| compound | symmetry | functional | remark | magnetization M [Bohr magnetons per atom] |
|---|---|---|---|---|
| trigonal Co3Be2P | #164 | r2SCAN meta-GGA | - | 0.00 |
| monoclinic KH2PO2 | #15 | DFT (PBE) | - | 0.00 |
| monoclinic Co4NiPt | #11 | r2SCAN meta-GGA | - | 1.44 |
| monoclinic KSbSe2 | #15 | HSEsol | - | 0.00 |
| chalcopyrite CdSiAs2 | - | HSEsol | - | 0.00 |
| cubic Li2MgAl | #216 | HSE06 hybrid DFT | - | 0.00 |
| cubic VReGa8 | #221 | r2SCAN meta-GGA | - | 0.00 |
| hexagonal TiOF2 | #183 | r²SCAN+U | - | 0.00 |
| orthorhombic Ba2La2Co4O11 | #47 | r²SCAN+U | - | 0.00 |
| cubic Ra2LaBiO6 | #225 | r2SCAN meta-GGA | - | 0.00 |
| cubic Sr4GeSb4 | #218 | r2SCAN meta-GGA | - | 0.00 |
| Rb4TiRuO6 | Amm2 | r²SCAN+U | - | 0.00 |
| monoclinic MnB4 | #14 | DFT (PBE) | - | 0.00 |
| CeIr2B2 | Fddd | DFT (PBE) | - | 0.20 |
| hexagonal Laves phase MgCo2 | - | r2SCAN meta-GGA | - | 1.07 |
| tetragonal CsIn4Br5 | #79 | r²SCAN+rVV10 | - | 0.00 |
| monoclinic PrCu2O4 | #15 | DFT (PBE) | 4f moments left out | 0.00 |
| Li2Mn2(SO4)3 | Fmm2 | r2SCAN meta-GGA | - | 0.00 |
| triclinic LiMnVO5 | #2 | DFT (PBEsol) | - | 0.00 |
| Rb2TlLu2F9 | P-3m1 | HSE06 hybrid DFT | - | 0.00 |
| LiLuSe2 | I41/amd | HSE06 hybrid DFT | - | 0.00 |
| orthorhombic CuCdO2Br | #63 | r²SCANh | - | 0.00 |
| cubic Ca2Sn | Fm-3m | DFT (PBE) | - | 0.00 |
| VBO4 | I-4 | DFT (PBEsol) | - | 0.00 |
| cubic Ba2SbI | #225 | r²SCAN+rVV10 | - | 0.00 |
| tetragonal Cr3RhN | #115 | DFT (PBEsol) | - | 0.03 |
| trigonal NaAgSnSe2 | #164 | HSEsol | - | 0.05 |
| TiV2H6 | I4/mmm | DFT (PBEsol) | - | 0.00 |
| SrNiO2 | Fd-3m | r²SCAN+U | - | 0.50 |
| La3In | I4/mmm | r2SCAN meta-GGA | the magnetic order is undecided | 0.17 |
| hexagonal ZrCo3Ni2 | #191 | DFT (PBE) | - | 0.72 |
| orthorhombic FrKS3 | #36 | r²SCAN+rVV10 | - | 0.00 |